Computed values

wurtzite CoO(0001) with 5.7 bridging OH per nm² (a model of cobalt's native oxide) versus amorphous SiO2 with 4.1 OH per nm², initial uptake of tetraisopropoxohafnium with no inhibitor, precursor pressure of 10 Pa; transition-state theory on optB88-vdW//r²SCAN+rVV10 (no better than guessing on published processes) (remark: r2SCAN+rVV10 missed its lab check on sticking probabilities; first steps on ideal surfaces, not a film's selectivity; one patch of a glass that a learned potential made; the slab has a lower form; this approach missed its lab check on selectivity; this method nearly closes the oxide's gap; uptake on oxidised Co may be too high); orders of magnitude in uptake-rate ratio, oxidized Co over SiO$_{2}$, at 150 °C: 0.0; orders of magnitude in uptake-rate ratio, oxidized Co over SiO$_{2}$, at 250 °C: 0.0; orders of magnitude in uptake-rate ratio, oxidized Co over SiO$_{2}$, at 350 °C: 0.0